First-principles data

With r2SCAN+rVV10, we obtain for the reaction Si-O + CH3OH → Si-OCH3 + H-O of one molecule with one Si-O bond in amorphous-phase La2Si2O7 (at one 1.63 Å bond picked for a low transition state and for a low product, with the attacked Si bonded to 4 O, and the leaving O to 1 Si and 2 La at angles of 100° and 130° to the bond, at the transition state) (remark: a learned potential made the glass; other bonds change too; the highest of 2 saddles) a net atomic charge on the attacked Si (Bader) of 3.21 e, a q_Bader(leaving O) of -1.50 e, a Bader charge of the molecule-derived O of -1.26 e and a net atomic charge of the transferred H from Bader analysis of 0.64 e. With ωB97X-D3(BJ), we obtain for an intermediate in the gas-phase ligand-exchange reaction ReF6 + Al(CH3)2Cl → ReClF5 + Al(CH3)2F (multiplicity 2, with the old bond retained and the new bond formed) an entropy relative to the separated reactants at 298 K and 1 bar of -177.6 J/(mol K), an overall charge on the first reactant's atoms by Hirshfeld (stockholder) partitioning of -0.10 e and an α minus β electron population on the first reactant's atoms of 0.99. Calculations on Sn diffusion via vacancies in TaC (space group Fm-3m) (substitutional on the Ta site, paired with a Ta vacancy, chemical potentials limited by the elemental phases or spontaneous vacancy formation, competing compounds neglected) with PBEsol on r2SCAN geometries (remark: the same calculation in r2SCAN missed its lab check; diffusion in real samples may be far faster) yield a diffusion activation energy at the equilibrium vacancy concentration under Ta-rich conditions of 8.54 eV and a diffusion activation energy at the equilibrium vacancy concentration under C-rich conditions of 8.11 eV. Calculations on atomic H adsorbed on Rh(211) precovered with 2.2 (EtCp) per nm² (1.78 nm² cell) with r2SCAN+rVV10//rev-vdW-DF2 (remark: the same calculation in rev-vdW-DF2 missed its lab check on clean surfaces; the search may have missed a lower arrangement of the layer; the slab's lower magnetic state isn't used; the clean surface's cell may differ in width) yield a change in E_ads with respect to the pristine surface (positive = less strongly bound) of 0.08 eV. With harmonic transition-state theory on RPBE//rev-vdW-DF2, we obtain for the reaction Co(iPr-dad)2* → Co(iPr-dad)* + iPr-dad* on Co/Si-terminated CoSi(100) precovered with 15.4 Si per nm² (1.56 nm² cell, iPr-dad: 1,4-diisopropyl-1,4-diazabutadiene) (remark: the barrier may be far too high, as the path may not begin at the reactant's lowest pose; the surface itself rearranges; the layer is metastable; only an estimate, as no saddle converged) a log10 of the reactive sticking probability at 300 °C of -20.3. With HSE, we obtain for the C_O–H_i pair in bixbyite In2O3 (space group Ia-3) (charge 0, spin 1/2, about C1 symmetry, nucleus: In with 5 O at 2.12 to 2.22 Å, 1 H at 2.21 Å and 1 C at 2.48 Å, 2.48 Å from the atom with the most spin) (remark: this charge is never the stable one) an indium-115 quadrupole coupling constant eQV_zz/h of 199 MHz, a η of 0.19, a ∫(ρ↑ − ρ↓) dV over the atom's Voronoi cell of 0.028 electrons, a l = 0 projected spin population in the atom's PAW sphere of 0.002 electrons, a spin-up minus spin-down p occupation in the atom's PAW sphere of 0.014 electrons and a Nd↑ − Nd↓ in the atom's PAW sphere of 0.011 electrons. With DD-r2SCAN, we obtain for C on N's site next to a vacancy of Al in wurtzite AlN (space group P63mc) (net spin 0 μB at charge +2 and 1 μB at charge +1) (remark: it has rearranged away from the named sites; the same atoms are lower as another defect; one charge is never the lowest (negative U); an unsure charge correction; such values missed their lab check) an emission FWHM at 0 K for electron capture in charge state +2 of 0.62 eV and a full width at half maximum of the emission band at 0 K for hole capture at charge +1 of 0.64 eV. Calculations on C on S's site in Zn4SeS3 (space group P-43m) (an ordered alloy, with the pure elements as reservoirs) with rev-vdW-DF2 with HSE06 band edges (remark: not checked against measurements) yield a formation energy with the Fermi level at midgap of 5.30 eV and a lowest-formation-energy charge state at midgap of -1 e. With GGA-PBEsol, we obtain for Al2Pt (space group Fm-3m) (CaF2-type, under uniaxial tensile stress along [211]) (remark: past the first instability in r2SCAN) a true stress σ at a tensile strain of 7.5% of 7.15 GPa, a true stress σ at a tensile strain of 8.1% of 7.10 GPa, a true stress σ at a tensile strain of 8.4% of 6.79 GPa, a true stress σ at a tensile strain of 8.8% of 2.45 GPa and a true stress σ at a tensile strain of 10% of 3.40 GPa. Calculations on near-surface diffusion of atomic O into the Ru(10-11) slab (initial state: most stable subsurface site down to 2.15 Å, final state: most stable site 2.15–4.3 Å deep, moving atom: the most weakly adsorbed of 7 O per cell (10.6 nm⁻²), others remain adsorbed) with rev-vdW-DF2 (remark: not checked against measurements; a host atom moved far off its site) yield an overall activation barrier Ea (not ZPE-corrected) of 2.00 eV, a ZPE correction to the activation energy of 0 eV and an attempt frequency ν0 (T = 300 °C) of 5.8e+12 s⁻¹. Calculations on a Cd_Hf center in monoclinic HfO2 (charge -1, spin 1/2, about C1 symmetry, nucleus: Hf with 7 O at 2.04 to 2.25 Å, 2.13 Å from the atom with the most spin) with PBEsol on HSE06 geometries (remark: this charge is never the stable one) yield a ∫(ρ↑ − ρ↓) dV over the atom's Voronoi cell of -0.006 electrons. With r2SCAN+rVV10//rev-vdW-DF2, we obtain for CH2CHCH2* → CH2CHCH* + H* on Al/Rh-terminated RhAl(110) with 4.0 preadsorbed Al(CH3) per nm² (slab cell with a surface area of 1.01 nm²) (remark: not checked against measurements) a ΔE_rxn (species adsorbed separately) of 0.53 eV. Calculations on an O atom (bonded to 2 In and 2 Zn; 3.10 Å from the defect) at interstitial H (charge -1; as a hydroxyl; nearest metals Zn at 2.5 Å, In at 2.6 Å, Zn at 2.9 Å, In at 2.9 Å and Zn at 3.4 Å) in amorphous 1:1:4 indium-gallium-zinc oxide with r²SCAN (remark: such values missed their lab check; a learned potential made the glass; metals trap two of the electrons, and in HSE06 such forms are almost never as stable as charge +1; includes a lasting rearrangement of the glass) yield a nuclear quadrupole coupling constant C_Q of ¹⁷O of 3.43 MHz and a quadrupole asymmetry parameter η of 0.46. With TASK, we obtain for a near-interfacial As vacancy in the Al2O3/InAs(001) heterostructure (In-terminated substrate) (distance into InAs from interface 1 of 2.0 Å, interface 1 being the upper (001) face of InAs with cation termination, against Al2O3, neighbours 4 In) (remark: one site in one model; a nearby site is lower; a lower state of another sort isn't counted; includes a wider rearrangement of the stack; the defect moves or rebonds away from this site; not converged with the cell's size; a charge may be bound only by the small cell; the same calculation in HSE06 missed its lab check) an effective U for charge state +1 of 1.16 eV and an effective U for charge state 0 of -0.29 eV. Calculations on Ir on Nb's site at the 1/2⟨111⟩ screw dislocation in Nb (space group Im-3m) (Burgers vector b = 1/2⟨111⟩, ξ = ⟨111⟩, linear defect density of 1 per 8.5 Å) with GGA-PBEsol yield a distance between Ir and its closest neighboring atom at the core of 2.73 Å, a q_Löwdin(Ir) at the dislocation core of 0.27 e, a distance r from the core center, most stable site of 8.9 Å and a percentage excess in Voronoi volume at its preferred site in the pristine core of -0.6 %. With r2SCAN+rVV10 on r2SCAN geometries, we obtain for the recoil ejection of N from the surface of bare GaN(10-10) (kick along the outward normal to the N atom, which has 4 N-Ga bonds to the surface and lies 0.91 Å below the highest atom, 0.99 nm² cell at 0 K) (remark: not checked against measurements) a neutral N removal energy at frozen geometry of 8.28 eV. With r2SCAN+rVV10, we obtain for the ligand transfer O* + TiF4 → O-TiF3* + F*, which hands F to a top Zr atom (originally bonded to 6 O) on ZrO2(-111) (monoclinic phase, bare surface) (1.33 nm² slab cell) (remark: not checked against measurements) an intrinsic barrier from the adsorbed state of 0.34 eV, a relative energy of the transition state, with the separated reactants as zero of -2.63 eV, an activation energy of the reverse reaction of 0.15 eV and a max_(i<j) (Ej − Ei) along the reaction path of 0.34 eV. Calculations on the reaction acac* → CH3C(CH)O* + CH3CO* on Ir(100) (acac: acetylacetonate) with rev-vdW-DF2 (remark: not checked against measurements) yield a ΔE_rxn (species adsorbed separately) of -0.74 eV. With optB88-vdW//rev-vdW-DF2, we obtain for CH3CHCH2(ads) → CH3CHCH(ads) + H(ads) on Al-terminated Ni2Al3(10-11) (remark: not checked against measurements) a ΔE_rxn (species adsorbed separately) of 0.35 eV. Calculations on gas-phase ligand exchange between MoCl4 and Al(C2H5)3 to form Mo(C2H5)Cl3 and Al(C2H5)2Cl with ωB97M-V//ωB97X-D3(BJ) (remark: not checked against measurements) yield an enthalpy change from reactants to products at 298 K of -82.6 kJ mol⁻¹, a Gibbs free energy of reaction at 100 °C and 1 bar of -89.8 kJ mol⁻¹, a Gibbs free energy of reaction at 200 °C and 1 bar of -92.0 kJ mol⁻¹, a Gibbs free energy of reaction at 300 °C and 1 bar of -94.2 kJ mol⁻¹ and a Gibbs free energy of reaction at 400 °C and 1 bar of -96.6 kJ mol⁻¹. Calculations on gaseous La(allyl)3 (name: tris(allyl)lanthanum) with binary-encounter-Bethe (BEB) theory on G0W0 levels//ωB97X-D3(BJ) (remark: not checked against measurements) yield a total electron impact ionisation cross-section at 50 eV of 31.0 Å², a total electron impact ionisation cross-section at 70 eV of 32.0 Å², a total electron impact ionisation cross-section at 100 eV of 30.6 Å², a total electron impact ionisation cross-section at 200 eV of 23.6 Å², a total electron impact ionisation cross-section at 500 eV of 13.5 Å² and a total electron impact ionisation cross-section at 1000 eV of 8.12 Å². Calculations on the reaction Mo((CH3)3CNH)((CH3)3CN)N* → Mo((CH3)3CN)N* + (CH3)3CNH* on Mo/N-terminated β-Mo2N(001) with r2SCAN+rVV10//rev-vdW-DF2 (remark: this method puts whole depositions too far uphill; the program warned about an electronic state) yield a ΔE_rxn (species adsorbed separately) of 0.57 eV. With HSE, we obtain for an O vacancy near the interface of amorphous Al2O3 on bixbyite In2O3(001) (1.1 Å into the amorphous Al2O3 from interface 2, at a site bonded to 3 Al + 1 In) (remark: one site in one model; one charge is only metastable; a charge may be bound only by the small cell; this method missed its lab check) an ε(+1/0) − E_VBM of bixbyite In2O3 of 3.30 eV, a transition level below conduction band of bixbyite In2O3 (+1/0) of -0.70 eV, a thermodynamic transition level ε(+1/0) relative to the valence band maximum of amorphous Al2O3 of 2.88 eV and a trap depth below the conduction band of amorphous Al2O3, +1/0 transition of 2.55 eV. Calculations on a near-interface Si dangling bond with two C and one N back-bonds at nitrided SiO2 on 4H-SiC(11-20) (0.6 Å into the 4H-SiC from interface 1, total charge 0, reaction: Si• + H2O → Si-OH + H) with LC-ωPBE + transition-state theory with a kT/h prefactor (remark: one path at one site in one model; the bonds that change differ from those named; not checked against measurements) yield a log10 of the backward rate constant in s⁻¹, including ZPE correction, at 125 °C of -3.8 and a log10 of the backward rate constant in s⁻¹, including ZPE correction, at 400 °C of 3.3.